Computed values

[LAK ΔSCF on r2SCAN geometries] low-density amorphous structure of InGaZnO4 at 4.75 grams per cubic centimetre, O atom (neighbours Zn at 1.90 Å (which has 4 O), In at 2.07 Å (4 O), In at 2.08 Å (5 O); 2.93 Å from the defect) at interstitial H (charge -1; as H on metal; nearest metals In at 1.8 Å, Ga at 3.0 Å, Ga at 3.0 Å, In at 3.0 Å and Zn at 3.1 Å) (remark: not checked against measurements; a learned potential made the glass; usually not the lowest form at this charge; without the cell's charged background, about 0.2 eV higher per unit of positive charge): core-level O 1s binding-energy shift (relative to its element's mean in the defect-free film) = -0.62 eV